r²SCAN predicts that half-Heusler TiNiGe (space group F-43m) has a min. optical phonon freq. at Γ (imag. as negative) of 246.5 1/cm. EAM (force field) gives orthorhombic TiTaCu6 (space group Pmm2) (+2.4% shear strain between [100] and [001]) (remark: doubtful: it relaxed to a cell whose proportions differ from the given one's by over 8%) an energy relative to the unstrained structure of 0.674 meV per atom and a σ_shear of 0.696 GPa.